First-principles data

K<sub>2</sub>MgSnTe<sub>4</sub> [I-42m] / SevenNet-l3i5 (machine-learned potential) / K<sub>0</sub>: 17 GPa
YInO<sub>3</sub>(100) surface [Pnma], 5.8 Å film / GGA-PBEsol / EA: 3.80 eV
Sr<sub>3</sub>VN<sub>3</sub> [Cmcm], neutral vanadium vacancy, 28-atom cell / evGW0@r²SCAN (remark: doubtful) / calculated largest E<sub>g</sub> near the Fermi energy: 0.732 eV / calculated HOMO-LUMO gap: 0.732 eV
TiBrCl [Cm] / HSE06+D3 / mean atomic volume: 21.0 Å^3/atom
SrCaAg2 [P4/mmm], Sc substituting for Sr, 1 in 8 / HSE06 hybrid DFT / electronic density of states near the Fermi level (within about 0.4 eV): 0.601 states/eV per atom
Li2HfZr3N6 [Cm] / SCAN (remark: doubtful: it includes the strain energy of another functional's geometry) / mixing energy relative to LiHf<sub>2</sub>N<sub>3</sub> and LiZr<sub>2</sub>N<sub>3</sub> in the P-3m1 structure: 1.804 meV/atom
PtSeTe [C2/m], neutral Se vacancy, 36-atom cell / HISS / electronic density of states near the Fermi level (within about 0.4 eV): 0.221 states/eV per atom
V<sub>2</sub>CoNi<sub>2</sub>Si<sub>4</sub>(100) surface [I4mm], 3.8 Å film / r2SCAN meta-GGA / E<sub>vac</sub> − E<sub>F</sub>: 4.57 eV
Pd2Au2Bi, (100) film, about 14 Å thick (on the ordered crystal's own axes) / optPBE-vdW / E<sub>vac</sub> − E<sub>F</sub>: 5.00 eV
ordered CdS<sub>0.2</sub>Se<sub>0.2</sub>Te<sub>0.6</sub> [P1], In incorporated on the Cd sublattice (next to 1 S, 2 Se and 1 Te), 1 in 15 / GGA-PBEsol / ΔE<sub>sub</sub>: 0.78 eV
Au, Na on a lattice site, 1 in 27 / r2SCAN meta-GGA / ΔE<sub>sub</sub>: -0.88 eV
HfZrRuRh [F-43m], neutral Zr-on-Hf antisite defect, 32-atom cell / vdW-DF3-opt2 / electronic density of states near the Fermi level (within about 0.4 eV): 0.773 states/eV per atom
AgInSn(11-20) surface [R3m], 8.4 Å film / HSE12s (remark: doubtful: it includes the strain energy of another functional's geometry) / E<sub>surf</sub>: 0.29 J/m²
ScGeO(100) surface [P4/nmm], 7.4 Å film / r2SCAN meta-GGA / E<sub>vac</sub> − E<sub>F</sub>: 3.97 eV
Ac<sub>2</sub>FeN<sub>3</sub> [Immm], Ru incorporated on the Fe sublattice, 1 in 6 / SCAN+rVV10 / calculated largest E<sub>g</sub> near the Fermi energy: 0.202 eV / calculated HOMO-LUMO gap: 0.202 eV
InGaZnO<sub>4</sub> [R3m], Ta incorporated on the Zn sublattice, 1 in 4 / PET-MAD-S 1.6 (machine-learned potential) / ΔE<sub>sub</sub>: 1.28 eV